formula  system  theory  result
gaseous SiHFClBr⁺  doublet, cation of: bromochlorofluorosilane  ωB97X-D3(BJ)  angle Br-Si-H 113 °; angle Cl-Si-F 114 °; angle Cl-Si-H 117 °; angle F-Si-H 116 °
gaseous SiHCl2Br⁻  doublet, anion of: bromodichlorosilane  ωB97X-D3(BJ)  angle Br-Si-H 93 °; ∠Cl–Si–Cl 99 °; θ_min(Cl–Si–H) 96 °; ∠(Cl–Si–H)_max 103 °
gaseous SiHClBr2  name: dibromochlorosilane  ωB97X-D3(BJ)  angle Br-Si-H 109 °; angle Cl-Si-H 109 °